Crystal  Space group  Case  expt.  Method  Remark  Result
zinc blende magnesium selenide  -  -1.5% biaxial strain in the (001) plane  unstrained MgSe (halite type, Fm-3m): refractive index = 2.48 (at 589 nm); unstrained MgSe (rock-salt, Fm-3m): electronic permittivity = 5.95  r2SCAN  -  lowest ω_opt(Γ) (< 0 if imaginary) 274.1 1/cm; average high-frequency dielectric constant 4.247; n_avg (long-wavelength limit, mean over directions) 2.061; optical anisotropy Δn (n_e − n_o) 0.006
SrRu2BGe2  P4/mmm  -  -  HSE06  doubtful: it includes the strain energy of another functional's geometry  ΔE_f -0.54 eV atom⁻¹